DFT results

(0001) facet of wurtzite-type ZnO bearing 5.6 bridging hydroxyl (OH) groups per square nanometer, reaction O-H* + HfCl4 → O-HfCl3* + HCl, 1.08 nm² cell; r2SCAN+rVV10 (remark: this method missed its lab check on barriers; other bonds change too; the polar slab has an unscreened field); apparent activation energy relative to the separated reactants -2.87 eV; highest energy barrier from a minimum lying on the path itself 1.47 eV
bare α-Al2O3(0001), surface O atom (bonded to 3 Al, and to Zr of the adsorbate; 0.1 Å below the adsorbate-free surface's top heavy atom; O-Al 1.82 to 2.02 Å, O-adsorbate Zr 2.14 Å; one of 2 alike) beside intact adsorbed ZrCl4, coverage 0.73 per nm²; HSE06 ΔSCF on r2SCAN+rVV10 geometries (remark: its lab check passed, but had no case like this); O 1s XPS peak position on a binding-energy scale zeroed at the adsorbate-free surface's vacuum level and calibrated with one measured line 536.37 eV; O 1s BE shift from the substrate signal 1.13 eV
C [Fd-3m], Sr on C's site; DD-RSH-CAM (remark: this charge state isn't settled); d_min(Sr–C), q = -1 1.96 Å; distance of the Sr atom from the lattice site, charge -1 0.30 Å; d_min(Sr–C), q = -2 2.01 Å; distance of the Sr atom from the lattice site, charge -2 0.10 Å
diamond cubic Si [Fd-3m], B on Si's site next to interstitial O, charge -1, C1 but nearly Cs symmetry, local vibrational mode: the 2nd highest of 5; r²SCAN; isotopic shift Δν in the harmonic approximation (¹⁰B relative to ¹¹B at the B atom of the defect) 25.0 cm^-1; Δω_harm (²⁸Si→³⁰Si, one Si at 1.62 Å from defect O) -3.3 cm^-1
gas-phase dissociation InMe(OSiH3) → InMe + SiH3O; ωB97M-V//ωB97X-D3(BJ) (remark: not checked against measurements); bond dissociation energy D_0 2.72 eV
sinoite (N2OSi2), complex formed by an O vacancy and a H interstitial defect (V_O–H_i), charge -2, spin 1/2, about C1 symmetry, nucleus: Si with 3 N at 1.79 to 1.83 Å and 1 Si at 2.29 Å, 2.29 Å from the atom with the most spin; DD-PBE0 on HSE06 geometries (remark: the isotropic part lacks core polarization); Si-29 contact hyperfine constant -119 MHz; b(²⁹Si) (A∥ = a + 2b) -19.7 MHz
reaction Ir(C2H4)* → Ir* + C2H4* on Ir(111) precovered with 3.9 CO per nm², 1.03 nm² cell; harmonic transition-state theory on optB88-vdW//rev-vdW-DF2 (remark: the same calculation in rev-vdW-DF2 missed its lab check on clean surfaces' barriers; DFT didn't follow the whole path); decadic logarithm of the forward rate coefficient in s⁻¹ at 200 °C -2.1; decadic logarithm of the forward rate coefficient in s⁻¹ at 300 °C 0.3; decadic logarithm of the forward rate coefficient in s⁻¹ at 400 °C 2.1; log10 of the site-normalized backward rate constant in s⁻¹ at unit coverages, 300 °C 10.6
SiF3–CH3 + NH2O⁻(aq) (Si–C cleavage, low-k SiCOH cluster model), 3 further explicit waters, etchant at 1 mol/L, associative path; ωB97M-V/SMD//B3LYP-D4 (remark: this method missed its lab check); relative electronic energy of the pre-reactive complex (separated reactants set to zero) -18.5 kJ mol⁻¹; TS1 electronic energy relative to infinitely separated reactants (Si-O bond forming, H transferring) -16.6 kJ mol⁻¹; first-intermediate (adduct) electronic energy relative to the free reactants -121.6 kJ mol⁻¹; electronic energy of the second transition state relative to the separated reactants (Si-O forms and H transfer) -0.4 kJ/mol; relative electronic energy of the second intermediate (adduct, separated reactants set to zero) -97.4 kJ mol⁻¹; electronic energy of transition state 3, where the silicon–carbon bond breaks and hydrogen is transferred, relative to infinitely separated reactants -11.8 kJ mol⁻¹